Calculated properties

* NiTi (P31m), -1% uniaxial strain along [0001]: r²SCAN magnetization M 0.19 μB per atom
* Sn2SSe (P4/mmm): r²SCAN average volume per atom 25.9 A^3/atom
* Al2CuNi3 (P3m1, no. 156), biaxially strained by -2.4% in the (11-20) plane: HSE06 average volume per atom 11.7 A^3/atom
* Zn4SSe3 (Pmn21, no. 31): r²SCAN average volume per atom 21.9 A^3/atom
* TiZrSr2O6 (P4/mmm, no. 123): evGW0@PBEsol calculated lowest direct band-gap energy E_dir 4.500 eV, median optical transition energy 9.989 eV
* C9H5F3MoO3 (P1, no. 1): LDA (remark: doubtful) electron effective mass 8.49 m_0
* Al12RuCu (R-3, no. 148): r²SCAN average volume per atom 15.1 A^3/atom
* Sc6LuGaO (F-43m): LAK average DOS within approximately ±0.2 eV of the Fermi level 0.552 states/eV per atom
* Cs2AuBi (Cmcm), -1.5% biaxial strain in the (100) plane: LDA calculated lowest direct band-gap energy E_dir 0.646 eV
* FeIr7 (Fm-3m): PBEsol average DOS within approximately ±0.4 eV of the Fermi level 0.961 states/eV per atom, largest atomic spin magnetic moment 2.624 μ_B
* hafnium germanate (C2/m, no. 12): SCAN electron effective mass 0.48 m_0
* Cd2K3F7 (I4/mmm, no. 139), with the lattice vectors of K3Zn2F7: GW (G0W0 from HSE06) calculated lowest direct band-gap energy E_dir 9.268 eV, median optical transition energy 20.29 eV
* Ni5Y2Si2 (P4/mmm, no. 123): PBEsol ΔH_f -0.62 eV atom⁻¹
* τ-MnAl (P4/mmm): HSE06 average DOS within approximately ±0.2 eV of the Fermi level 0.337 states/eV per atom, degree of spin polarisation around E_F -43.59 %, largest atomic spin magnetic moment 3.929 μ_B; vs expt.: MnAl (τ, P4/mmm): ordered moment 1.94 μB (for Mn)
* SnLi4Sc (F-43m, no. 216): SevenNet-0 (machine-learned potential) lowest optical-branch frequency at the BZ center (negative for an imaginary mode) 114.9 cm^-1
* ZnNiC4N4 (P42/mcm, no. 132), pressurized to 9 GPa: PBEsol+DMFT largest local d moment surviving at long times in the paramagnet 0.000 μ_B, largest equal-time local magnetic moment of any d shell 0.917 μ_B
* L12 FePd3 (Pm-3m), at 7.5 GPa: LDA magnetization M 1.05 μB per atom; vs expt.: FePd3 (Cu3Au type, Pm-3m) at ambient pressure: saturation moment per atom 1.1 μB (polycrystal, atomically ordered, extrapolated to 0 K, magnetisation)
* CuCaAsF (P4/nmm, no. 129), +0.5% [100] uniaxial strain: r²SCAN average volume per atom 16.4 A^3/atom
* SnMg6SSe6 (R3m, no. 160): PBEsol lowest optical-branch frequency at the BZ center (negative for an imaginary mode) 42.41 cm^-1
* rock-salt gallium nitride (Fm-3m, no. 225), biaxially strained by +0.75% in the (110) plane: N12 strain energy E_s 1.232 meV per atom, mean in-plane stress σ_∥ (positive = tensile) 4.042 GPa
* TaNbIr6 (P-6m2), +3% biaxial strain in the (0001) plane: r²SCAN average volume per atom 15.5 A^3/atom
* W6Hf7O30 (P3, no. 143): BLYP average DOS within approximately ±0.4 eV of the Fermi level 0.187 states/eV per atom
* Mn2BeMgTe4 (Cm, no. 8), +4.5% [010] uniaxial strain: PBEsol first-shell Mg bond distance (max.) 2.795 Å, average strain perpendicular to the loading direction -1.507 %
* Sn3Au12Sb (Fmm2, no. 42): r²SCAN average DOS within approximately ±0.4 eV of the Fermi level 0.258 states/eV per atom
* Al4CdSe7 (C2/c, no. 15): HSE06 calculated electronic band gap 1.84 eV
* C3H9ClSi (P21/m, no. 11), pressurized to 0.5 GPa: HSE06+D3 electron effective mass 0.54 m_0
* GaPd (Pm-3m, no. 221): r²SCAN average DOS within approximately ±0.2 eV of the Fermi level 0.325 states/eV per atom, average v_F 9.216 10⁵ m/s
* Sn2TaSSe5 (P3m1, no. 156), biaxially strained by -2.25% in the (0001) plane: SCAN average DOS within approximately ±0.2 eV of the Fermi level 0.243 states/eV per atom
* Te2SeSO8 (Cm), +0.5% uniaxial strain along [010]: TASK electron effective mass 0.57 m_0
* AlCuAg2Sc4 (R-3m, no. 166): PBEsol bulk modulus B 91 GPa
* MgZn5S4Te2 (R3): SevenNet-l3i5 (machine-learned potential) ΔH_f -0.75 eV atom⁻¹
* WV2SiGe5 (P1, no. 1), -3.6% [010] uniaxial strain: LDA average DOS within approximately ±0.2 eV of the Fermi level 0.517 states/eV per atom